First-principles data

Task: estimate the harmonic transition-state theory on RPBE//rev-vdW-DF2 result for SiH₄* dissociation to SiH₃* + H* on O/Mo(110) with 8.0 O atoms/nm² (lateral cell area: 1.12 nm²) (remark: the layer rearranges into a higher form than its reference, and a lower one may exist; an adsorbed state may be short-lived; it may split as it lands).
Answer: lg(k_fwd/s⁻¹) at 200 °C 10.4, lg(k_fwd/s⁻¹) at 300 °C 10.9 and lg(k_fwd/s⁻¹) at 400 °C 11.3

Task: estimate the harmonic transition-state theory on r²SCAN+rVV10//rev-vdW-DF2 result for the reaction Ru(EtCp)(dmpd)* → Ru(EtCp)* + dmpd* on Ru(0001) precovered with 0.6 (EtCp) per nm² (1.59 nm² cell, dmpd: 2,4-dimethylpentadienyl) (remark: the same calculation in rev-vdW-DF2 missed its lab check on clean surfaces' barriers; only an estimate, as no saddle converged; may be too fast, as any rise to the separated fragments isn't counted).
Answer: lg(k_fwd/s⁻¹) at 200 °C 6.8, lg(k_fwd/s⁻¹) at 300 °C 8.3 and lg(k_fwd/s⁻¹) at 400 °C 9.3